First-principles data

Crystal; Method; Remark; Gibbs free energy of reaction at 700 K and 1 bar [kJ/mol]
gas-phase reaction WCl2(NMe2)4 → WCl2(NMe2)3 + NMe2; ωB97M-V//PBE0-D3(BJ); not checked against measurements; 24